First-principles data

SnBO3 (R-3) by r2SCAN meta-GGA -> net magnetic moment 0.00 μB per atom
WO3 (P31m) by HSE06 hybrid DFT -> calculated band gap 3.68 eV [observed: WO3 (phase not stated): band gap 2.8 eV (orthorhombic)]
La3AlC (Pm-3m) by r2SCAN+rVV10 -> net magnetic moment 0.00 μB per atom
hexagonal magnesium diboride, (10-11) face by r2SCAN meta-GGA -> surface energy 1.89 J/m²
antimony-doped ZnTe (10^16.9 cm⁻³) codoped with chlorine (10^17 cm⁻³) and grown at T = 400 °C with anion share 0.3 by VASP (PBEsol with hybrid band edges) -> log10 of the holes per cm³ 11.85, log10 of the compensating charge per cm³ 17
YBi2HO4 (P4/mmm) by HSE06 hybrid DFT -> calculated least direct gap 2.85 eV
FeSi53 (F-43m) by r2SCAN meta-GGA -> density 2.35 g/cm³, energy above competing phases 62 meV/atom, cohesive energy 4.62 eV/atom, states at Fermi level 0.05 per eV per atom
Si: silicon with 1 B and 1 C added, in charge state +1, structure 6fab58 by our DFT code (PBEsol) -> energy from the start 0.39 eV
RuIrTlP2 (I-4m2) by a learned potential, which relaxed it where DFT didn't -> volume, as a learned potential alone relaxes it 19.56 Å³ per atom, formation energy, as a learned potential alone relaxes it -0.315 eV per atom, energy above rivals, as a learned potential alone relaxes it 165 meV per atom
SiO2: α-quartz with 1 Al and 1 H added, and 2 O and 1 Si removed, in charge state +2, structure 410ee8 by our DFT code (PBEsol) -> energy from the start -0.59 eV
BeTe (F-43m), (110) surface by DD-RSH-CAM, with the vacuum from r2SCAN -> ionisation energy by DD-RSH-CAM at the most stable face 5.78 eV, electron affinity by DD-RSH-CAM 2.87 eV
Y3Ni2Si3 (Cmcm) by r2SCAN meta-GGA -> density 5.34 g/cm³, energy above competing phases 11 meV/atom, cohesive energy 5.31 eV/atom, states at Fermi level 0.31 per eV per atom
GeOF2 (Cmcm) by r2SCAN+rVV10 -> density 4.99 g/cm³, energy above competing phases 19 meV/atom, cohesive energy 4.47 eV/atom
CsRb2BN2 (P63/mmc), (10-11) face by r2SCAN+rVV10 -> surface energy 0.40 J/m²
Br|Si3|CN at +1% strain with 24×10¹² electrons per cm² by our DFT code (LDA, rigid bands) -> Stark shift of the gap 19 meV, gate voltage 1.35 V, capacitance-equivalent thickness 1.45 nm
half-Heusler HfIrSb by HSE06 hybrid DFT -> calculated band gap 1.74 eV